Relaxed structures from a DFT study of these cases:
- a regular As-As bond with added N near the interface of Al2O3 on As-terminated In0.5Ga0.5As(001)
- a regular As-As bond near the interface of Al2O3 on As-terminated In0.5Ga0.5As(001)

They can include metastable forms and reference structures, such as a clean host or a free molecule. Learned potentials proposed many of the starting structures, and made any amorphous part.

A periodic cell (Al58As56Ga24H4In24NO81, net moment 1 μB), relaxed in r2SCAN:
248
Lattice="11.849 0 0 0 11.7451 0 -0.5169 -0.4714 31.2563" pbc="T T T"
As 0.933 0.726 0.224
As 7.953 2.08 0.243
As 4.138 4.711 0.203
As 8.119 7.733 0.262
As 10.643 4.816 0.403
H 5.244 5.734 0.411
As 0.664 6.484 0.496
As 3.473 9.338 0.621
As 9.604 9.694 0.642
In 11.807 2.742 1.565
In 5.795 8.713 1.551
Ga 2.653 11.451 1.596
Ga 8.524 -0.001 1.741
In 5.723 2.931 1.672
Ga 2.622 5.703 1.902
Ga 9.006 5.924 1.859
In 11.694 8.594 1.879
As 4.112 1.29 3.004
As 10.088 1.372 3.112
As 7.388 4.401 3.111
As 4.187 7.18 3.181
As 7.258 10.161 3.21
As 1.422 4.099 3.3
As 1.399 10.116 3.298
As 10.141 7.27 3.512
Ga 8.692 2.816 4.572
In 5.659 11.651 4.635
Ga 2.856 2.703 4.668
In 5.718 5.702 4.686
Ga 2.809 8.625 4.671
In 11.592 11.599 4.663
In 11.723 5.628 4.775
Ga 8.657 8.732 4.763
As 1.432 1.268 6.122
As 7.329 1.343 6.077
As 4.128 10.137 6.138
As 4.18 4.178 6.159
As 10.029 4.208 6.157
As 1.462 7.165 6.166
As 7.3 7.2 6.159
As 10.048 10.156 6.201
Ga 8.675 -0.113 7.59
In 5.774 2.75 7.646
In 11.685 2.75 7.584
Ga 2.805 5.676 7.589
Ga 8.682 5.723 7.604
In 11.673 8.632 7.616
In 5.723 8.678 7.62
Ga 2.765 11.564 7.627
As 4.154 7.144 9.049
As 4.152 1.282 9.103
As 10.073 1.298 9.053
As 1.42 4.239 9.052
As 7.342 4.257 9.107
As 10.051 7.175 9.09
As 1.417 10.095 9.107
As 7.332 10.154 9.065
Ga 2.786 2.789 10.523
Ga 8.739 2.77 10.513
In 11.644 5.666 10.535
Ga 2.797 8.579 10.519
Ga 8.677 8.679 10.534
In 11.648 11.578 10.547
In 5.714 5.711 10.574
In 5.762 11.576 10.592
As 7.389 1.342 12.016
As 1.395 1.353 11.97
As 10.09 4.165 12.029
As 1.419 7.115 11.981
As 7.305 7.205 12.014
As 4.194 10.011 11.984
As 10.041 10.133 12.025
As 4.133 4.225 12.06
Ga 2.802 -0.187 13.272
Ga 8.667 5.667 13.375
In -0.183 8.604 13.39
Ga 8.742 -0.083 13.527
In 5.81 2.795 13.51
Ga 2.712 5.655 13.521
In -0.155 2.748 13.585
In 5.757 8.625 13.613
As 1.351 10.235 14.713
As 4.197 1.17 14.753
As 10.088 7.047 14.783
As 7.333 4.357 15
As 4.022 7.14 15.006
As 7.441 10.162 14.991
As 10.129 1.321 15.148
As 1.422 4.173 15.138
Ga 2.616 8.796 16.205
Ga 8.957 8.62 16.276
In 5.728 -0.166 16.427
Ga 2.883 2.468 16.356
Ga 8.713 2.927 16.473
In 11.534 5.673 16.48
In 5.57 5.654 16.552
In -0.128 11.426 16.56
As 7.046 7.632 17.463
As 0.697 7.883 17.499
H 8.467 0.378 17.801
As 2.07 0.552 17.788
As 7.351 1.406 17.812
As 4.564 3.503 17.759
As 3.894 10.209 17.816
As 10.661 9.418 17.938
As 9.973 4.486 18.252
H 1.168 7.688 18.922
Al 3.015 3.985 19.446
N 4.293 9.584 19.363
O 1.4 4.682 19.735
O 9.603 -0.262 19.763
O 6.846 5.9 19.819
O 0.026 1.947 19.928
Al -0.157 3.737 19.864
Al 6.888 7.894 19.899
Al 8.603 5.739 19.967
Al 1.629 1.063 20.128
O 6.942 9.644 20.104
O 4.463 0.429 20.339
Al 7.445 1.766 20.265
O 8.754 7.495 20.418
Al 5.369 10.68 20.446
Al 10.407 1.046 20.489
O 9.144 2.343 20.519
Al 8.26 10.717 20.535
O 2.748 2.531 20.61
O 3.815 5.189 20.559
O 6.083 2.856 20.727
Al 4.498 2.012 20.815
O 7.08 0.203 20.948
Al 5.466 5.779 20.901
Al 2.11 5.863 21.035
O 5.476 7.534 21.106
O 1.147 -0.095 21.308
O 2.593 7.531 21.39
O 11.158 3.858 21.587
O 8.745 4.976 21.592
O 0.355 6.403 21.588
Al 9.815 8.279 21.664
O -0.33 8.919 21.837
Al 4.104 8.395 21.9
O 9.088 9.895 21.89
Al 9.341 3.339 22.009
O 4.726 10.075 22.057
O 10.509 0.761 22.274
O 6.245 5.164 22.422
Al 1.059 7.871 22.376
Al 0.638 10.419 22.375
O 4.397 2.716 22.523
Al 6.179 3.37 22.483
O 1.972 4.795 22.502
O 7.792 2.574 22.635
Al 0.169 5.012 22.628
Al 2.713 3.259 22.82
Al 7.933 5.925 22.914
O 9.285 7.187 22.998
O 1.916 9.415 23.022
Al 9.726 10.869 23.212
Al 11.413 1.866 23.337
O 1.243 2.447 23.327
Al 4.819 11.015 23.565
O 10.098 3.02 23.674
O 4.088 7.755 23.659
O 5.901 0.793 23.766
O 11.398 10.743 23.821
O 8.487 0.05 24.03
Al 7.488 1.504 24.015
O 3.545 0.552 24.123
O 1.221 7.315 24.075
O 7.086 7.066 24.24
O 6.118 3.198 24.325
O 11.439 5.187 24.319
O 8.319 4.877 24.377
O 6.146 10.047 24.382
Al 4.647 1.97 24.453
Al 2.596 8.589 24.528
O 9.057 9.455 24.543
O 3.218 3.329 24.643
Al 8.801 7.735 24.634
Al 5.37 7.225 24.737
O 3.769 9.995 24.846
Al 9.954 4.313 24.902
O -0.047 1.413 25.019
Al 7.725 10.473 24.977
Al 6.676 4.691 25.101
Al 1.511 2.397 25.234
O 5.098 5.52 25.258
Al 0.807 6.117 25.314
Al -0.142 -0.279 25.399
Al 3.025 -0.278 25.663
O 7.907 1.697 25.809
Al 3.607 4.647 25.821
O 2.46 5.911 25.938
O 1.354 10.763 25.93
O 9.566 6.981 25.97
Al 5.317 9.873 25.983
O 2.46 1.316 26.295
O 4.947 2.001 26.274
O 0.964 3.685 26.26
O 5.318 8.111 26.291
O 2.233 8.45 26.295
O 10.315 0.047 26.491
O 9.862 3.477 26.453
Al 9.538 1.683 26.599
O 7.115 10.269 26.611
O 6.818 4.136 26.747
Al 6.566 2.37 26.756
O 0.296 6.724 26.911
O 4.418 11.136 26.879
Al 10.586 7.566 27.248
O 11.151 9.263 27.264
Al 1.145 9.567 27.323
Al 3.507 2.053 27.54
O 3.512 3.874 27.457
Al 2.152 7.002 27.458
Al 1.105 3.665 27.992
Al 5.213 7.635 28.022
Al 10.632 10.834 27.998
O 3.841 6.541 28.233
Al 9.696 3.724 28.304
Al 6.76 4.872 28.346
Al 7.697 10.033 28.27
O 9.387 1.945 28.372
O 6.908 2.052 28.425
O 6.599 6.607 28.417
O 8.422 8.482 28.384
O 0.475 11.139 28.375
O 1.859 2.143 28.632
O 1.787 8.462 28.644
Al 4.761 11.24 28.641
O 11.355 4.118 28.695
O 1.69 5.306 28.707
O 9.058 11.128 28.734
O 8.468 4.929 28.764
O 10.35 6.773 28.843
O 4.718 9.171 28.77
O 4.462 1.357 28.905
Al 3.62 4.912 28.974
O 6.554 11.195 29.018
Al 8.448 6.872 29.096
Al 8.007 0.825 29.2
O 5.43 4.122 29.219
O 2.99 11.052 29.193
Al 1.562 0.466 29.349
Al -0.073 5.75 29.339
Al 3.075 9.286 29.571
Al 5.677 2.378 29.696
H 9.514 9.423 30.47

A periodic cell (Al58As56Ga24H4In24NO81, net moment 1 μB), relaxed in r2SCAN:
248
Lattice="11.849 0 0 0 11.7451 0 -0.5169 -0.4714 31.2563" pbc="T T T"
As 0.911 0.754 0.213
As 7.941 2.075 0.245
As 4.134 4.728 0.215
As 8.102 7.755 0.254
As 10.649 4.87 0.407
H 5.242 5.754 0.399
As 0.676 6.531 0.501
As 3.454 9.378 0.649
As 9.583 9.717 0.639
In 11.795 2.78 1.555
In 5.779 8.74 1.558
Ga 2.633 11.501 1.599
Ga 8.51 0.024 1.749
In 5.711 2.966 1.685
Ga 2.618 5.742 1.908
Ga 8.993 5.97 1.859
In 11.681 8.642 1.879
As 4.083 1.341 3.006
As 10.069 1.418 3.103
As 7.374 4.449 3.104
As 4.17 7.222 3.186
As 7.231 10.204 3.208
As 1.401 4.145 3.294
As 1.374 10.172 3.297
As 10.121 7.322 3.51
In 5.629 -0.043 4.631
Ga 8.672 2.868 4.565
Ga 2.829 2.762 4.674
In 5.702 5.749 4.688
Ga 2.785 8.682 4.665
In 11.568 11.658 4.665
In 11.702 5.679 4.768
Ga 8.634 8.79 4.761
As 1.393 1.342 6.121
As 7.291 1.41 6.061
As 9.994 4.273 6.146
As 4.089 10.204 6.132
As 4.143 4.25 6.158
As 1.426 7.236 6.151
As 7.262 7.273 6.153
As 10.01 10.228 6.196
Ga 2.724 -0.105 7.618
Ga 8.63 -0.036 7.582
In 5.737 2.817 7.637
In 11.643 2.826 7.586
Ga 2.768 5.762 7.582
Ga 8.646 5.798 7.589
In 11.638 8.705 7.606
In 5.682 8.754 7.62
As 10.01 1.389 9.045
As 1.367 4.343 9.035
As 4.095 7.242 9.049
As 4.1 1.366 9.086
As 7.294 4.345 9.082
As 10.005 7.258 9.069
As 1.363 10.188 9.092
As 7.281 10.243 9.06
In 11.583 -0.081 10.529
Ga 2.732 2.89 10.49
Ga 8.683 2.875 10.507
In 5.669 5.803 10.549
In 11.591 5.766 10.533
Ga 2.734 8.689 10.521
Ga 8.631 8.762 10.517
In 5.707 -0.072 10.587
As 1.305 1.487 11.919
As 7.315 1.467 12.002
As 4.074 4.328 12.019
As 10.03 4.274 12.028
As 1.334 7.242 11.979
As 7.27 7.28 11.988
As 4.131 10.123 11.981
As 9.979 10.222 12.007
Ga 2.71 -0.04 13.212
Ga 8.617 5.764 13.399
In 11.571 8.706 13.432
Ga 8.666 0.018 13.478
In 5.75 2.937 13.509
Ga 2.654 5.768 13.465
In -0.225 2.86 13.588
In 5.712 8.691 13.568
As 4.013 1.403 14.693
As 1.238 10.427 14.663
As 3.965 7.224 14.931
As 9.954 7.185 14.858
As 7.344 10.296 14.921
As 7.262 4.484 15.046
As 10.049 1.396 15.108
As 1.333 4.36 15.089
Ga 2.715 9.091 16.011
In 5.408 -0.157 16.203
Ga 8.848 8.854 16.304
Ga 2.731 2.712 16.372
Ga 8.591 2.919 16.439
In 11.506 5.86 16.505
In -0.143 -0.105 16.605
In 5.499 5.84 16.585
N 4.082 10.046 16.925
As 0.779 8.089 17.422
As 6.812 7.939 17.587
H 8.28 0.25 17.657
As 2.051 0.792 17.725
As 7.192 1.31 17.735
As 4.573 3.604 17.696
As 10.671 9.547 17.909
As 10.007 4.479 18.238
As 4.83 9.247 18.313
H 1.174 7.839 18.865
Al 3.039 3.915 19.437
O 9.601 -0.244 19.738
O 1.439 4.638 19.764
Al -0.141 3.731 19.862
O 6.934 5.843 19.877
O -0.002 1.946 20.005
Al 8.694 5.651 19.995
Al 7.03 7.769 19.994
Al 1.579 1.06 20.075
Al 7.461 1.7 20.163
O 4.53 0.29 20.331
O 7.023 9.529 20.301
O 8.86 7.422 20.438
Al 10.4 1.04 20.506
O 9.122 2.316 20.516
Al 8.372 10.637 20.548
O 3.856 5.114 20.583
Al 5.654 10.749 20.615
O 2.784 2.466 20.654
O 6.095 2.741 20.723
Al 4.51 1.889 20.823
O 7.138 0.124 20.933
Al 5.51 5.695 20.902
Al 2.167 5.806 21.052
O 5.515 7.457 21.134
O 1.179 -0.15 21.258
O 2.68 7.482 21.42
O 11.163 3.851 21.591
O 8.773 4.922 21.635
O 0.42 6.372 21.603
Al 9.908 8.208 21.691
O -0.25 8.869 21.849
O 9.205 9.846 21.894
Al 9.354 3.285 22.028
Al 4.192 8.273 22.029
O 4.768 9.99 22.031
O 10.515 0.726 22.285
O 6.268 5.079 22.436
Al 1.129 7.828 22.396
Al 0.701 10.382 22.367
O 4.431 2.609 22.534
Al 6.205 3.283 22.477
O 2.005 4.736 22.516
Al 0.201 4.972 22.631
O 7.82 2.513 22.664
Al 2.736 3.177 22.769
Al 7.956 5.866 22.942
O 9.328 7.131 23.015
O 1.976 9.375 23.042
Al 9.778 10.834 23.233
Al 11.437 1.82 23.348
O 1.269 2.381 23.316
Al 4.824 10.936 23.587
O 10.129 2.977 23.685
O 4.132 7.683 23.737
O 5.918 0.707 23.761
O -0.392 10.72 23.819
O 8.502 -0.009 24.02
Al 7.498 1.445 24.032
O 3.559 0.477 24.125
O 1.267 7.272 24.096
O 7.121 7.035 24.236
O 6.14 3.109 24.331
O -0.381 5.148 24.322
Al 4.658 1.903 24.448
O 8.336 4.822 24.404
O 6.168 9.967 24.379
O 9.096 9.41 24.548
O 3.243 3.271 24.632
Al 8.838 7.689 24.641
Al 2.615 8.538 24.574
Al 5.428 7.156 24.8
Al 9.984 4.27 24.912
O 3.801 9.936 24.864
O -0.016 1.379 25.032
Al 7.748 10.415 24.97
Al 6.702 4.59 25.117
Al 1.546 2.362 25.224
O 5.144 5.449 25.278
Al 0.847 6.051 25.325
Al -0.102 -0.313 25.411
Al 3.048 -0.33 25.682
O 7.924 1.628 25.822
Al 3.63 4.587 25.819
O 2.505 5.871 25.948
O 1.383 10.708 25.945
O 9.591 6.925 25.975
Al 5.351 9.82 26.002
O 0.998 3.662 26.246
O 2.479 1.27 26.291
O 4.959 1.935 26.273
O 5.36 8.062 26.332
O 2.264 8.406 26.332
O 10.34 0.001 26.488
O 9.885 3.425 26.458
Al 9.555 1.633 26.611
O 7.136 10.236 26.606
Al 6.577 2.293 26.771
O 6.839 4.057 26.766
O 0.324 6.675 26.907
O 4.443 11.081 26.889
Al 10.615 7.511 27.249
O 11.169 9.212 27.269
Al 1.162 9.52 27.349
Al 3.519 2.006 27.546
O 3.535 3.826 27.46
Al 2.168 6.948 27.485
Al 1.119 3.633 27.985
Al 10.644 10.783 27.997
Al 5.228 7.59 28.064
Al 9.712 3.679 28.308
O 3.857 6.496 28.258
Al 7.71 9.991 28.271
O 9.402 1.902 28.382
O 6.918 1.987 28.435
Al 6.775 4.813 28.359
O 6.611 6.549 28.436
O 8.423 8.436 28.375
O 0.483 11.093 28.38
O 1.869 2.106 28.619
O 11.371 4.075 28.697
O 1.701 5.266 28.707
O 1.79 8.41 28.671
O 9.069 11.087 28.728
Al 4.769 11.188 28.657
O 8.484 4.882 28.769
O 10.361 6.728 28.841
O 4.717 9.128 28.799
O 4.47 1.308 28.912
Al 3.637 4.863 28.985
O 6.564 11.14 29.028
Al 8.458 6.832 29.1
Al 8.023 0.78 29.22
O 5.441 4.066 29.229
O 2.986 11.013 29.181
Al 1.563 0.435 29.349
Al -0.071 5.704 29.364
Al 3.069 9.252 29.593
Al 5.689 2.323 29.707
H 9.49 9.452 30.468

A periodic cell (Al58As56Ga24H4In24NO81, net moment 1 μB), relaxed in r2SCAN:
248
Lattice="11.849 0 0 0 11.7451 0 -0.5169 -0.4714 31.2563" pbc="T T T"
As 0.939 0.745 0.219
As 7.928 2.058 0.237
As 4.13 4.697 0.202
As 8.109 7.736 0.249
As 10.632 4.815 0.393
H 5.238 5.717 0.413
As 0.653 6.483 0.482
As 3.466 9.354 0.629
As 9.589 9.696 0.642
In 11.791 2.746 1.568
In 5.783 8.71 1.558
Ga 2.642 11.462 1.608
In 5.709 2.927 1.685
Ga 8.504 -0.007 1.751
Ga 2.606 5.699 1.896
Ga 8.995 5.928 1.852
In 11.682 8.592 1.877
As 4.094 1.294 3.027
As 10.068 1.375 3.114
As 7.375 4.405 3.114
As 4.166 7.178 3.182
As 7.236 10.162 3.222
As 1.401 4.107 3.306
As 1.379 10.12 3.303
As 10.123 7.273 3.515
Ga 8.675 2.82 4.582
Ga 2.83 2.712 4.685
In 5.697 5.703 4.692
Ga 2.789 8.624 4.677
In 5.636 11.648 4.659
In 11.569 11.603 4.671
In 11.701 5.632 4.788
Ga 8.636 8.736 4.774
As 1.399 1.279 6.136
As 7.309 1.35 6.092
As 4.154 4.19 6.176
As 10.005 4.213 6.175
As 1.438 7.172 6.181
As 7.268 7.21 6.17
As 4.101 10.129 6.16
As 10.022 10.166 6.214
Ga 8.649 -0.103 7.614
In 11.653 2.755 7.615
Ga 2.78 5.686 7.614
Ga 8.651 5.735 7.615
In 11.646 8.643 7.63
Ga 2.727 11.565 7.634
In 5.748 2.757 7.66
In 5.695 8.674 7.659
As 4.125 1.271 9.098
As 10.037 1.31 9.094
As 1.394 4.248 9.079
As 7.305 4.278 9.12
As 4.114 7.151 9.099
As 10.016 7.193 9.099
As 1.371 10.116 9.131
As 7.308 10.165 9.095
Ga 2.767 2.772 10.521
Ga 8.69 2.797 10.538
In 11.607 5.692 10.544
In 5.681 5.708 10.62
Ga 2.747 8.609 10.553
Ga 8.658 8.695 10.57
In 5.719 11.579 10.616
In 11.6 11.58 10.6
As 1.381 1.357 11.996
As 7.321 1.372 12.035
As 10.053 4.198 12.043
As 1.346 7.16 12.009
As 7.266 7.24 12.036
As 4.156 10.023 12.029
As 4.11 4.167 12.077
As 9.998 10.148 12.105
Ga 2.776 -0.169 13.327
Ga 2.672 5.645 13.444
Ga 8.637 5.713 13.386
In -0.22 8.635 13.512
Ga 8.633 -0.058 13.558
In -0.181 2.77 13.574
In 5.759 2.759 13.616
In 5.719 8.633 13.672
As 1.409 10.236 14.829
As 4.114 1.145 14.916
As 4.003 7.015 14.937
As 9.959 7.115 14.871
As 7.33 4.381 15.01
As 10.093 1.347 15.109
As 1.344 4.277 15.097
As 7.284 10.281 15.069
Ga 2.821 8.775 16.21
Ga 2.78 2.65 16.335
Ga 8.755 8.72 16.325
Ga 8.787 3.023 16.457
In 11.506 5.785 16.516
In -0.238 11.434 16.546
In 5.575 5.633 16.578
In 5.604 -0.1 16.728
As 6.679 7.813 17.511
As 0.723 7.977 17.498
H 8.49 0.452 17.749
As 1.723 0.963 17.806
As 7.415 1.519 17.753
As 4.538 3.482 17.781
As 10.6 9.437 17.952
As 4.455 8.951 18.111
As 10.032 4.492 18.276
N 4.896 10.667 18.482
H 1.075 7.695 18.944
Al 3.012 4.014 19.463
O 1.408 4.704 19.748
O 9.468 -0.203 19.79
O 0.055 1.898 19.941
Al -0.097 3.654 19.877
O 6.891 5.878 19.872
Al 6.927 7.845 19.942
Al 8.65 5.717 19.985
Al 7.495 1.791 20.166
O 6.88 9.59 20.194
Al 2.163 0.842 20.254
Al 5.374 10.875 20.293
O 8.786 7.49 20.404
O 4.048 0.486 20.514
Al 10.449 1.032 20.456
O 9.168 2.337 20.527
Al 8.167 10.709 20.546
O 3.834 5.209 20.571
O 2.779 2.636 20.725
O 6.126 2.853 20.71
O 6.871 0.225 20.753
Al 4.531 2.094 20.833
Al 5.491 5.76 20.921
Al 2.121 5.89 21.04
O 5.484 7.509 21.146
O 1.279 -0.178 21.32
O 2.615 7.561 21.406
O 11.192 3.841 21.598
O 8.785 4.965 21.615
O 0.369 6.417 21.595
Al 9.816 8.298 21.66
O -0.33 8.927 21.857
O 9.069 9.916 21.878
O 4.659 10.086 21.889
Al 9.374 3.324 22.009
Al 4.145 8.35 21.983
O 10.573 0.711 22.247
O 6.279 5.149 22.444
Al 1.058 7.866 22.41
Al 0.658 10.409 22.403
O 4.466 2.745 22.541
Al 6.237 3.361 22.49
O 2 4.828 22.512
O 7.823 2.543 22.627
Al 0.194 5.011 22.622
Al 2.738 3.268 22.733
Al 7.965 5.914 22.928
O 9.291 7.196 22.989
O 1.908 9.388 23.071
Al 9.757 10.887 23.189
Al 11.463 1.859 23.29
O 1.281 2.462 23.29
Al 4.795 11 23.48
O 5.906 0.772 23.719
O 10.119 2.974 23.667
O 4.114 7.736 23.698
O 11.412 10.732 23.837
O 8.481 0.048 23.978
Al 7.486 1.507 24.025
O 3.549 0.546 24.078
O 1.236 7.277 24.1
O 6.182 3.158 24.337
O -0.399 5.162 24.311
O 7.114 7.05 24.257
O 6.131 10.017 24.292
Al 4.656 1.962 24.425
O 8.354 4.857 24.381
O 9.065 9.457 24.521
O 3.244 3.329 24.615
Al 8.827 7.738 24.632
Al 2.594 8.563 24.556
Al 5.405 7.197 24.764
O 3.773 9.992 24.801
Al 9.983 4.269 24.89
Al 7.708 10.459 24.898
O 0.013 1.412 24.976
Al 6.716 4.667 25.108
Al 1.55 2.418 25.186
O 5.136 5.493 25.259
Al 0.839 6.044 25.331
Al -0.109 -0.262 25.395
Al 3.035 -0.277 25.631
O 7.914 1.66 25.819
Al 3.631 4.633 25.808
O 2.509 5.919 25.943
Al 5.316 9.871 25.925
O 1.376 10.763 25.936
O 9.593 6.985 25.962
O 0.998 3.723 26.217
O 2.478 1.325 26.257
O 4.958 1.984 26.251
O 5.329 8.115 26.29
O 2.258 8.455 26.316
O 9.88 3.452 26.449
O 10.352 0.065 26.483
O 7.103 10.272 26.538
Al 9.537 1.67 26.613
Al 6.571 2.351 26.754
O 6.841 4.114 26.753
O 4.418 11.119 26.846
O 0.324 6.697 26.916
Al 10.621 7.557 27.232
O 11.17 9.257 27.254
Al 1.164 9.574 27.335
O 3.53 3.865 27.447
Al 3.515 2.045 27.518
Al 2.174 7 27.465
Al 1.12 3.671 27.963
Al 5.224 7.639 28.026
Al 10.641 10.827 27.98
O 3.857 6.541 28.246
Al 7.693 10.037 28.203
Al 9.705 3.718 28.306
Al 6.77 4.859 28.349
O 9.387 1.943 28.383
O 6.908 2.046 28.425
O 6.604 6.596 28.405
O 8.4 8.485 28.354
O 0.478 11.134 28.376
O 1.857 2.138 28.596
Al 4.758 11.221 28.611
O 11.369 4.123 28.668
O 1.709 5.295 28.7
O 1.79 8.453 28.655
O 9.054 11.125 28.688
O 8.481 4.93 28.756
O 10.356 6.781 28.829
O 4.717 9.173 28.773
O 4.461 1.344 28.882
Al 3.632 4.903 28.97
O 6.555 11.189 28.968
Al 8.451 6.879 29.072
Al 8 0.811 29.193
O 5.435 4.114 29.219
O 2.987 11.046 29.17
Al 1.565 0.469 29.338
Al -0.061 5.755 29.318
Al 3.075 9.285 29.579
Al 5.67 2.363 29.691
H 9.483 9.445 30.468

A periodic cell (Al58As56Ga24H4In24NO81, net moment 1 μB), relaxed in r2SCAN:
248
Lattice="11.849 0 0 0 11.7451 0 -0.5169 -0.4714 31.2563" pbc="T T T"
As 0.937 0.73 0.219
As 7.934 2.062 0.241
As 4.124 4.697 0.201
As 8.109 7.73 0.253
As 10.627 4.798 0.398
H 5.232 5.715 0.422
As 0.646 6.47 0.497
As 3.463 9.334 0.619
As 9.592 9.687 0.644
In 11.791 2.73 1.572
In 5.781 8.701 1.557
Ga 2.642 11.442 1.603
In 5.709 2.914 1.681
Ga 8.508 -0.016 1.751
Ga 2.607 5.686 1.905
Ga 8.992 5.912 1.854
In 11.678 8.579 1.886
As 4.099 1.272 3.019
As 10.073 1.357 3.119
As 7.375 4.388 3.115
As 4.171 7.165 3.185
As 7.244 10.143 3.221
As 1.406 4.086 3.308
As 1.384 10.103 3.303
As 10.124 7.251 3.517
Ga 8.678 2.802 4.583
Ga 2.838 2.686 4.681
In 5.701 5.685 4.693
Ga 2.793 8.609 4.68
In 5.644 11.629 4.656
In 11.575 11.582 4.673
In 11.705 5.611 4.789
Ga 8.641 8.711 4.776
As 1.415 1.25 6.136
As 7.318 1.326 6.09
As 4.165 4.161 6.17
As 10.015 4.188 6.176
As 1.447 7.148 6.179
As 7.282 7.178 6.173
As 4.11 10.112 6.16
As 10.033 10.136 6.212
In 11.668 2.727 7.609
Ga 2.79 5.656 7.605
Ga 8.664 5.702 7.624
In 5.701 8.642 7.646
In 11.658 8.615 7.633
Ga 2.746 11.545 7.647
Ga 8.662 11.612 7.606
In 5.758 2.729 7.659
As 4.138 1.264 9.12
As 10.065 1.267 9.081
As 1.41 4.219 9.072
As 7.324 4.232 9.128
As 4.141 7.102 9.086
As 10.034 7.159 9.106
As 1.401 10.073 9.131
As 7.307 10.137 9.074
Ga 8.719 2.738 10.531
Ga 2.779 2.773 10.549
In 11.629 5.649 10.549
Ga 2.783 8.555 10.543
Ga 8.652 8.666 10.543
In 5.691 5.656 10.624
In 5.737 11.549 10.612
In 11.641 11.552 10.593
As 1.415 1.327 12.002
As 7.358 1.315 12.039
As 10.075 4.139 12.033
As 1.406 7.091 12.004
As 7.277 7.197 12.021
As 4.173 9.987 12.013
As 4.128 4.161 12.138
As 10.005 10.112 12.051
Ga 2.798 11.527 13.337
Ga 8.635 5.644 13.354
In -0.214 8.575 13.402
Ga 8.701 -0.102 13.557
In -0.151 2.732 13.583
In 5.769 2.675 13.613
Ga 2.71 5.649 13.559
In 5.738 8.603 13.645
As 1.283 10.232 14.723
As 10.068 6.989 14.773
As 4.247 0.976 14.929
As 7.294 4.356 14.982
As 7.419 10.127 15.043
As 10.105 1.333 15.135
As 3.981 7.171 15.056
As 1.434 4.132 15.15
Ga 8.937 8.556 16.262
Ga 2.656 8.937 16.255
Ga 2.896 2.415 16.365
Ga 8.732 2.99 16.436
In 11.554 5.662 16.469
In 5.542 5.648 16.551
In -0.222 11.406 16.565
In 5.806 11.403 16.726
As 0.681 7.883 17.446
As 7.015 7.618 17.475
As 1.941 0.592 17.833
As 7.403 1.495 17.779
As 4.547 3.487 17.782
H 8.564 0.518 17.85
As 10.62 9.363 17.922
As 9.988 4.507 18.254
As 3.253 10.163 18.355
N 5.013 10.522 18.49
H 1.096 7.639 18.883
Al 2.999 4.016 19.447
O 1.395 4.727 19.736
O 9.634 -0.234 19.766
O 6.884 5.903 19.831
Al -0.159 3.779 19.874
Al 6.944 7.889 19.903
O 0.031 1.995 19.975
Al 8.641 5.745 19.973
Al 1.631 1.11 20.188
Al 7.459 1.837 20.196
O 6.979 9.62 20.155
Al 5.506 10.879 20.314
O 8.788 7.503 20.421
Al 10.42 1.078 20.501
O 9.152 2.371 20.524
O 3.817 5.218 20.546
Al 8.293 10.721 20.503
O 4.338 0.443 20.585
O 2.727 2.598 20.657
O 6.083 2.879 20.724
O 7.049 0.225 20.777
Al 4.48 2.068 20.845
Al 5.478 5.784 20.873
Al 2.118 5.904 21.03
O 5.441 7.548 21.02
O 1.124 -0.042 21.358
O 2.623 7.573 21.387
O 11.157 3.91 21.596
O 8.753 4.997 21.607
O 0.369 6.447 21.581
Al 9.832 8.307 21.668
O -0.318 8.949 21.841
O 9.107 9.932 21.882
O 4.741 10.055 21.91
Al 9.349 3.363 22.019
Al 4.153 8.371 21.96
O 10.496 0.796 22.287
O 6.249 5.201 22.416
Al 1.075 7.906 22.373
Al 0.639 10.444 22.394
O 4.407 2.798 22.532
Al 6.192 3.404 22.479
O 1.981 4.85 22.506
O 7.799 2.598 22.629
Al 0.177 5.058 22.629
Al 2.709 3.305 22.8
Al 7.942 5.952 22.92
O 9.3 7.212 22.999
O 1.92 9.439 23.029
Al 9.732 10.914 23.205
Al 11.419 1.897 23.338
O 1.238 2.502 23.319
Al 4.8 11.038 23.447
O 5.891 0.822 23.694
O 10.102 3.047 23.683
O 4.111 7.755 23.676
O 11.395 10.768 23.828
O 8.466 0.078 23.998
Al 7.471 1.537 24.01
O 3.54 0.573 24.078
O 1.236 7.334 24.072
O 7.099 7.108 24.228
O 6.14 3.202 24.323
O 11.443 5.219 24.32
O 6.127 10.079 24.31
Al 4.642 1.988 24.423
O 8.322 4.904 24.387
Al 2.595 8.608 24.533
O 9.056 9.487 24.528
O 3.218 3.354 24.639
Al 8.816 7.767 24.63
Al 5.395 7.228 24.753
O 3.767 10.018 24.792
Al 9.962 4.34 24.908
Al 7.704 10.492 24.923
O -0.027 1.436 25.009
Al 6.691 4.684 25.115
Al 1.52 2.432 25.219
O 5.122 5.528 25.265
Al 0.821 6.132 25.313
Al -0.132 -0.25 25.398
Al 3.028 -0.256 25.623
O 7.9 1.703 25.808
Al 3.616 4.664 25.819
O 2.477 5.936 25.935
Al 5.305 9.9 25.922
O 1.363 10.779 25.917
O 9.578 7.004 25.961
O 4.948 2.003 26.249
O 2.465 1.336 26.267
O 0.969 3.717 26.252
O 5.318 8.142 26.281
O 2.25 8.474 26.298
O 10.322 0.077 26.483
O 9.859 3.494 26.455
Al 9.529 1.702 26.6
O 7.099 10.286 26.558
Al 6.559 2.368 26.761
O 6.819 4.132 26.758
O 4.405 11.138 26.848
O 0.308 6.745 26.905
Al 10.597 7.586 27.242
O 11.157 9.283 27.253
Al 1.154 9.592 27.32
Al 3.505 2.064 27.521
O 3.523 3.886 27.451
Al 2.158 7.023 27.459
Al 1.102 3.682 27.985
Al 5.212 7.658 28.014
Al 10.633 10.853 27.985
O 3.844 6.558 28.233
Al 7.692 10.047 28.218
Al 9.693 3.737 28.311
O 9.379 1.96 28.373
O 6.901 2.062 28.43
Al 6.757 4.882 28.352
O 6.593 6.619 28.401
O 8.412 8.495 28.354
O 0.476 11.161 28.362
O 1.857 2.155 28.614
O 1.784 8.479 28.642
Al 4.753 11.238 28.612
O 11.354 4.136 28.69
O 1.692 5.319 28.703
O 9.05 11.137 28.706
O 8.467 4.949 28.761
O 10.352 6.793 28.835
O 4.711 9.189 28.768
O 4.458 1.362 28.882
Al 3.621 4.924 28.972
O 6.55 11.203 28.977
Al 8.444 6.891 29.08
Al 7.995 0.825 29.194
O 5.427 4.134 29.225
O 2.986 11.063 29.181
Al 1.563 0.482 29.342
Al -0.072 5.767 29.336
Al 3.071 9.3 29.574
Al 5.663 2.381 29.696
H 9.496 9.431 30.472
